DFT results

one adsorbed Sb atom on an Pt(100) substrate; r2SCAN+rVV10; distance to the nearest Pt atom (at the easiest hop's saddle) 2.48 Å; height above the clean surface's outermost atom (at the easiest hop's saddle) 2.03 Å; Bader charge (at the easiest hop's saddle) 0.75 e; magnitude of its Hirshfeld spin moment (at the easiest hop's saddle) 0.00 μB